Q: What does r²SCAN+rVV10 give for SnCdAg₂Te₃S in Cm, No. 8 (temp. 300 K)?
A: The median phonon mean free path for heat conduction is 27 nm, the v_median of heat-carrying phonons is 1.4 km s⁻¹ and the median heat-carrier lifetime is 18 ps.